Simulation summary

compound & space group & system & method & density of states within about 0.2 eV of the Fermi energy [states/eV per atom] \\
\hline
WNbS₂Se₂ & #156 & +0.8% biaxial strain in the (0001) plane & PBE+D3(BJ) & 0.473 \\